1. Sr-Au-In compound SrAuIn in Pnma, No. 62, (001)-plane biaxial strain: +1.5%: r²SCAN+SOC mean density of states in a window of roughly ±0.4 eV centred on EF 0.476 states/eV per atom
2. Cs-In compound CsIn₃ in I4̄m2, No. 119, [001] axis strained by -1.5%, remaining dimensions unchanged: HSE06 hybrid DFT calculated Eg (direct) 0.446 eV, total energy per atom referenced to zero strain 1.600 meV per atom, σ (uniaxial, tension positive) -0.895 GPa
3. Cd3Mg3SSe5 in P3m1: GGA-PBEsol formation energy per atom -0.91 eV atom⁻¹
4. Sr2Ga2Bi in Cmmm, +2% biaxial strain in the (001) plane: GGA-PBEsol atomic volume 28.7 A^3/atom